First-principles data

[r2SCAN+rVV10] (111) L12-ordered AgCu₃ surface, d_slab = 8.6 Å: WF = 4.8 eV
[DFT-r2SCAN] orthorhombic Zr₃VMo₂Ge₄ [Amm2]: formation energy from the elements = -0.6 eV/atom
[SCAN] Sc2Zn2Sn [C2/m]: V/N = 19 Å3/atom
[DFT-PBEsol] A15 Ta₃Au [Pm3̄n], Sc on the Ta site, substituted fraction x = 1/24: substitution energy = -0.5 eV